First-principles data

## 4H-SiC (P63mc, no. 186), at 2 GPa
DFT (PBEsol) results
change in cell volume: -0.881 %

## PbSnSe2 (R-3m, no. 166), at 8 GPa
DFT (PBEsol) results
change in cell volume: -10.82 %

## ferroelectric LiNbO3, at 6 GPa
DFT (PBEsol) results
change in cell volume: -4.590 %

## Ti2V3MoN6 (P3m1), at 15 GPa
DFT (PBE) results
change in cell volume: -4.383 %

## Li16Sb2N8O (R-3), at 3 GPa
DFT (PBE) results
change in cell volume: -3.509 %

## Si2Bi2O (I4/mmm, no. 139), at 2 GPa
DFT (PBE) results
change in cell volume: -4.806 %

## PdCo2RuGe2 (P-6m2, no. 187), at 5 GPa
DFT (PBE) results
change in cell volume: -2.955 %

## Fe8CuNi3 (P-3m1, no. 164), at 4 GPa
DFT (PBEsol) results
change in cell volume: -2.054 %